With ωB97M-V//r2SCAN+rVV10, we obtain for the ligand transfer F* + SiCl4 → Cl* + SiFCl3, which hands Cl to a top Al atom (originally bonded to 5 F) on α-AlF3(01-12) at the pentacoordinated surface site (1.92 nm² cell) (remark: not checked against measurements) an energy of the lowest-energy bound state located relative to the separated reactants of -1.36 eV.

With RPBE//r2SCAN+rVV10, we obtain for the ligand transfer Cl* + Sn(acac)2 → acac* + SnCl(acac), which hands acac to a top La atom (originally bonded to 8 Cl) on LaCl3(10-10) (1.96 nm² cell) (remark: not checked against measurements) an energy of the lowest-energy bound state located relative to the separated reactants of -0.45 eV and an energy change from the most tightly bound state found to the separated products of 0.04 eV.

With HSE06-D3(BJ)//r2SCAN+rVV10, we obtain for the ligand transfer F* + Al(CH3)2(OCH3) → OCH3* + AlF(CH3)2, which hands OCH3 to a top Zr atom (originally bonded to 6 F) on β-ZrF4(100) (1.54 nm² cell) (remark: not checked against measurements) an energy of the lowest-energy bound state located relative to the separated reactants of -2.68 eV and an energy change from the most tightly bound state found to the separated products of 2.00 eV.

With r2SCAN+rVV10, we obtain for the ligand transfer F* + AlCl(CH3)2 → Cl* + AlF(CH3)2, which hands Cl to a top Ga atom (originally bonded to 5 F) on GaF3(01-12) (5-fold-coordinated site) (2.01 nm² cell) (remark: not checked against measurements) an energy of the lowest-energy bound state located relative to the separated reactants of -3.10 eV.

Calculations on the ligand transfer F* + AlCl2(CH3) → Cl* + AlFCl(CH3), which hands Cl to a top Mg atom (originally bonded to 5 F) on MgF2(110) (1.58 nm² cell) with ωB97M-V//r2SCAN+rVV10 (remark: not checked against measurements) yield an energy of the lowest-energy bound state located relative to the separated reactants of -2.43 eV.

With HSE06-D3(BJ)//r2SCAN+rVV10, we obtain for the ligand transfer F* + SiHCl(CH3)2 → Cl* + SiHF(CH3)2, which hands Cl to a top Hf atom (originally bonded to 6 F) on HfOF2 in amorphous form (1.39 nm² cell) (remark: not checked against measurements; one site of one small amorphous model) an energy of the lowest-energy bound state located relative to the separated reactants of -1.39 eV and an energy change from the most tightly bound state found to the separated products of 1.25 eV.

With RPBE//r2SCAN+rVV10, we obtain for the ligand transfer F* + AlCl(CH3)2 → CH3* + AlFCl(CH3), which hands CH3 to a top Ti atom (originally bonded to 4 O and 2 F) on fluorinated anatase TiO2(101), with 10.3 F per nm² (1.16 nm² cell) (remark: not checked against measurements) an energy of the lowest-energy bound state located relative to the separated reactants of 0.17 eV and an energy change from the most tightly bound state found to the separated products of 0.02 eV.

With r2SCAN+rVV10, we obtain for the ligand transfer F* + BBr3 → Br* + BFBr2, which hands Br to a top Hf atom (originally bonded to 5 F and 1 O) on amorphous-phase HfO2, θ(F) = 6.7 nm⁻² (1.19 nm² cell) (remark: not checked against measurements; one patch of a glass that a learned potential made; the surface is metastable, as it has a lower form) an energy of the lowest-energy bound state located relative to the separated reactants of -1.91 eV and an energy change from the most tightly bound state found to the separated products of 1.47 eV.

Calculations on the ligand transfer F* + SiCl(CH3)3 → Cl* + SiF(CH3)3, which hands Cl to a top Al atom (originally bonded to 4 F and 2 O) on amorphous AlOF (1.39 nm² cell) with ωB97M-V//r2SCAN+rVV10 (remark: not checked against measurements; one site of one small amorphous model; the starting site has a lower form) yield an energy of the lowest-energy bound state located relative to the separated reactants of -1.59 eV and an energy change from the most tightly bound state found to the separated products of 1.50 eV.

Calculations on the ligand transfer F* + BCl3 → Cl* + BFCl2, which hands Cl to a top Zn atom (originally bonded to 4 F and 1 O; already with 1 Cl in place of as many F) on (10-10) surface of fluorinated wurtzite-type ZnO, 11.9 F atoms/nm² (1.34 nm² cell) with ωB97M-V//r2SCAN+rVV10 (remark: not checked against measurements; the surface is metastable, as it has a lower form) yield an energy of the lowest-energy bound state located relative to the separated reactants of -1.97 eV and an energy change from the most tightly bound state found to the separated products of 0.91 eV.

With r2SCAN+rVV10, we obtain for the ligand transfer F* + BBr3 → Br* + BFBr2, which hands Br to a top In atom (originally bonded to 6 F) on InF3(01-12) (1.17 nm² cell) (remark: not checked against measurements) an energy of the lowest-energy bound state located relative to the separated reactants of -2.66 eV and an energy change from the most tightly bound state found to the separated products of 1.47 eV.